Simulation summary

As measured, undoped SiO2 (phase not stated) has a band gap of 9.0 eV (indirect). According to PBE, Al substituting for Si (site 2 of 4) in SiO2 in P1 (1 in 8) has a calculated largest energy gap near the Fermi level of 5.841 eV and a calculated energy of the lowest unoccupied state relative to the highest occupied state of 0.027 eV. According to PBEsol, monoclinic MoVNbO$_{8}$ in Cm has a formation energy per atom of -2.3 eV atom⁻¹. According to r2SCAN, a Heusler SnFe$_{2}$Ti(110) slab (film 4.2 angstroms in thickness) (remark: doubtful) has an E$_{surf}$ of 2.2 J m⁻². At the PBE level, a rhombohedral CoRh(11-20) slab in R-3m (film 6.6 angstroms in thickness) shows an E$_{surf}$ of 2.2 J m⁻². According to Stillinger-Weber (force field), tetragonal Zn$_{5}$S$_{2}$Se$_{2}$Te in I-4m2 has a bulk modulus B of 84 GPa. At the PET-MAD-S 1.6 (machine-learned potential) level, tetragonal BiYCl$_{6}$ in P4/mmm shows a V/N of 38 Å^3/atom. According to RPBE, Ge (germanium) (remark: doubtful) has a density of electronic states g(E) within roughly 0.2 eV on either side of the Fermi level of 0.031 states/eV per atom. At the PBEsol level, RuCoNiAl6 in P3m1 shows a density of electronic states g(E) within roughly 0.2 eV on either side of the Fermi level of 0.521 states/eV per atom.